- KIBr (space group C2/m, #12): r²SCAN+rVV10 average Bader volume of K 21.8 Å^3, average Bader volume of I 49.7 Å^3, average Bader volume of Br 42.6 Å^3
- Na3Tl3PdO8 (space group R-3m): DFT-r2SCAN average Bader volume of Na 8.2 Å^3, average Bader volume of Tl 16.6 Å^3, average Bader volume of Pd 11.0 Å^3, average Bader volume of O 14.8 Å^3
- LaYMn$_2$Si$_4$ (space group Pm, #6): DFT-r2SCAN average Bader volume of La 21.6 Å^3, average Bader volume of Y 16.1 Å^3, average Bader volume of Mn 13.9 Å^3, average Bader volume of Si 20.6 Å^3
- ordered W$_{0.5}$Mo$_{0.5}$Rh (space group Pmm2, #25): DFT-r2SCAN average Bader volume of W 14.1 Å^3, average Bader volume of Mo 13.3 Å^3, average Bader volume of Rh 15.4 Å^3